At the r²SCAN+rVV10 level, C₂₄H₂₈B₂N₄Ni [P1̄, #2] shows a theoretical band gap of 2.28 eV.

According to HSE, Br2 Cl4 Pt1 Tl2 [I4/mmm, #139] has a theoretical band gap of 2.08 eV.

According to HSE, SrNpO4 [C2/m] has a theoretical band gap of 2.66 eV.

At the r²SCAN level, Mg4Pd2AgAu [R-3m] shows a theoretical band gap of 0.00 eV.

According to HSE, C12H18N4NiO3 [P-1] has a theoretical band gap of 3.23 eV.

According to r²SCAN, Ba6InAl [I4/mmm] has a theoretical band gap of 0.00 eV.

At the HSE level, Br6 P1 Sc4 [Pbam, #55] shows a theoretical band gap of 0.00 eV.

According to HSE, Na3 S6 Sc1 U2 [C2/m, #12] has a theoretical band gap of 0.57 eV.

According to HSE, In1 N3 Zr4 [P6₃/mmc, #194] has a theoretical band gap of 0.00 eV.

At the HSE level, Br6 Li2 Pd1 Tl1 [P1̄, #2] shows a theoretical band gap of 1.11 eV.

According to HSE, Al1 O6 Sr2 V1 [Fm3̄m, #225] has a theoretical band gap of 2.58 eV.

At the HSE level, Fe4 P12 U1 [Im3̄, #204] shows a theoretical band gap of 1.08 eV. Measurements on it find a band gap of 0.05 eV (filled skutterudite, single crystal, transport gap from exp(Eg/2kT) fit, resistivity vs temperature).

At the HSE level, C₁₂H₆N₄O₂Zn [Pc, #7] shows a theoretical band gap of 3.09 eV.

According to r²SCAN, Au3 Sn1 Sr2 [Pmm2, #25] has a theoretical band gap of 0.00 eV.

At the r²SCAN+U+rVV10 level, Cl5 K1 Tl2 V1 [Immm, #71] shows a theoretical band gap of 2.61 eV.

According to HSE, CaYCuS3 [P21/m] has a theoretical band gap of 1.57 eV.